DFT results

With HSE06 on r2SCAN geometries, we obtain for an O atom (bonded to 3 In and 1 Ga; 2.95 Å from the defect) at interstitial H (charge -1; as H on metal; nearest metals Ga at 1.6 Å, Ga at 2.5 Å, Ga at 2.5 Å, In at 2.9 Å and Ga at 3.2 Å) in amorphous InGaO_x (In/Ga = 1/1) (remark: such values missed their lab check; a learned potential made the glass; usually not the lowest form at this charge) a ¹⁷O quadrupole coupling C_Q (eQV_zz/h) of -1.60 MHz. With HSE06, we obtain for nitrogen vacancy near the Al2O3/GaN(0001) interface (GaN side of interface 2, the N-face (000-1) of GaN facing Al2O3, 3.5 Å in, 4 Ga neighbours) (remark: one site in one model; a metastable level; this method missed its lab check) a vertical CTL from q = 0 to q = -1 with respect to the GaN VBM of 3.84 eV, an E_rel (q: 0 → -1, after the vertical transition) of 0.77 eV, a vertical CTL from q = -1 to q = 0 with respect to the GaN VBM of 2.24 eV, an E_rel (q: -1 → 0, after the vertical transition) of 0.83 eV and a ΔQ between the relaxed geometries of charge states 0 and -1 of 3.1 amu^½ Å.